- monoclinic NaLiC<sub>2</sub> [C2, #5]: PW91 calculated energy band gap 3.54 eV
- perovskite caesium cadmium fluoride, under biaxial strain of +2% in the (001) plane: r2SCAN calculated energy band gap 3.95 eV
- Cd2SeSO8 [Amm2]: PBE+U calculated energy band gap 2.32 eV
- sinoite (disilicon dinitride oxide): GW (G0W0@PBE) calculated energy band gap 6.96 eV